With r²SCAN, we obtain for Gd₂OSeF₂ (P6₃/m, hexagonal) (for T = 600 K) a 50% quantile of the κ_L-weighted phonon frequency distribution for a 100 nm grain size of 59 1/cm and a 90% quantile of the κ_L-weighted phonon frequency distribution for a 100 nm grain size of 142 1/cm.